Calculated properties

According to GFN1-xTB (tight binding), cubic Sn3ScSi4 (Pm-3m) (+0.75% biaxial strain in the (001) plane) has a volume of 18.2 Å³/atom.

At the PBEsol level, Fe3PdN (Pm-3m) (+1.5% biaxial strain in the (001) plane) (remark: doubtful) shows an energy relative to the unstrained cell of 5.899 meV/atom.

At the PET-OMAD-S+D3(BJ) (machine-learned potential) level, rhombohedral ordered In0.5Ga1.5O3 (R3) (+3% biaxial strain in the (0001) plane, other dimensions held) shows an energy relative to the unstrained cell of 27.80 meV/atom and a mean in-plane stress, positive in tension of 13.53 GPa.

At the SevenNet-l3i5 (machine-learned potential) level, NbTaCo6 (P4/mmm) shows an elastic constant C44 of 82.49 GPa, a Poisson's ratio (Hill average) of 0.364, a longitudinal speed of sound in a polycrystal of 5.491 km/s, a transverse speed of sound in a polycrystal of 2.540 km/s and an elastic Debye temperature of 371.0 K.

According to PBE0@PBE, monoclinic Sr3Si2P4 (C2/c) has a calculated smallest direct gap of 2.521 eV.

According to r²SCAN+rVV10, rhombohedral CdMg2Ba3B3O9F3 (R3) has a calculated smallest direct gap of 3.997 eV.

At the PBE level, orthorhombic GeSi2O6 (C222) (+2.25% biaxial strain in the (001) plane) shows a longest distance from Ge to its first shell of neighbours of 1.750 Å and a strain normal to the (001) plane of -2.842 %.

At the PET-OMAD-S (machine-learned potential) level, hexagonal Hf2SrBaS6 (P-6m2) shows a formation energy of -1.78 eV/atom.